DFT results

crystal, space group, case, theory, remark, energy of substitution [eV]
trigonal Hf2Si3C5, "P3m1, trigonal", "Y_Hf defect (site 1 of 2), 1 in 8", PBEsol, -, 2.26
rhombohedral CdSnSeTe, "R3m, rhombohedral", "Ga_Sn defect, 1 in 7", rVV10, -, 0.20
famatinite (Cu3SbS4), -, "Si_Sb defect, 1 in 4", PBEsol, -, -1.67
monoclinic Ti3HfO8, "P2, monoclinic", "Sn_Ti defect (site 2 of 3), 1 in 6", r2SCAN, doubtful, 4.49
trigonal In3TlN4, "P3m1, trigonal", "Cd_In defect (site 2 of 3), 1 in 12", PET-OMat-S (machine-learned potential), -, 1.75
monoclinic Ge7Si3, "Cm, monoclinic", "B_Si defect (site 2 of 3), 1 in 9", LDA, -, 0.87
In2AlGaS6, R3, "Pb substituting for In (site 1 of 2), 1 in 6", PBEsol, -, 1.28
Ga3Al2As4Sb, Cm, "Si substituting for Ga (site 3 of 3), 1 in 9", PBE, doubtful: it includes the strain energy of another functional's geometry, 1.20
trigonal ZnCuO2, "P3m1, trigonal", "Cl_O defect (site 2 of 6), 1 in 18", r2SCAN, -, 0.57
orthorhombic PtPdSrAs2, "Cmme, orthorhombic", "Ag_Pt defect, 1 in 6", SevenNet-l3i5 (machine-learned potential), -, 1.26
trigonal GeSi3, "P3m1, trigonal", "Sb_Si defect (site 8 of 9), 1 in 27", SevenNet-l3i5 (machine-learned potential), -, 0.73
rhombohedral CuCoSi4, "R-3m, rhombohedral", "Ni_Co defect, 1 in 4", LDA, doubtful: it includes the strain energy of another functional's geometry, 0.60
rutile-type zirconia, -, "Hf_Zr defect, 1 in 8", r²SCAN+D3(BJ)-ATM, -, -0.22
pyrargyrite (Ag3SbS3), R3c, "Mg substituting for Sb, 1 in 4", PBE, -, -0.95
cubic TlLi3Te3, "Pm-3m, cubic", "Hg_Tl defect, 1 in 4", PBEsol, doubtful, 0.09
rhombohedral Zn3MgO4, "R-3m, rhombohedral", "N_O defect (next to 6 Zn), 1 in 16", r2SCAN, doubtful: it includes the strain energy of another functional's geometry, 4.70
bcc molybdenum, -, "Pb_Mo defect, 1 in 32", LAK, doubtful: it includes the strain energy of another functional's geometry, 2.26
rhombohedral lithium niobate, "R3c, rhombohedral", "Hg_Li defect, 1 in 8", PBE, doubtful: it includes the strain energy of another functional's geometry, 5.71
monoclinic Ga3InAs4, "Cm, monoclinic", "Si_As defect (site 1 of 8), 1 in 24", SevenNet-l3i5+D3(BJ) (machine-learned potential), -, 1.15
3C-SiC, F-43m, "Al substituting for Si, 1 in 16", PW91, doubtful: it includes the strain energy of another functional's geometry, 1.56
tetragonal TiZrHf2O8, "I-42m, tetragonal", "Sc_Zr defect, 1 in 4", optB88-vdW, doubtful: it includes the strain energy of another functional's geometry, 2.39
hexagonal Al3ScC3, "P6_3/mmc, hexagonal", "Sn_Al defect (4-fold site), 1 in 18", r2SCAN, -, 2.86
hexagonal CuScSi, "P-62m, hexagonal", "In_Si defect (next to 6 Cu and 3 Sc), 1 in 9", LDA, doubtful: it includes the strain energy of another functional's geometry, 0.97
trigonal AlGa2In3As6, "P3m1, trigonal", "Te_As defect (site 6 of 6), 1 in 18", r2SCAN, doubtful: it includes the strain energy of another functional's geometry, 0.88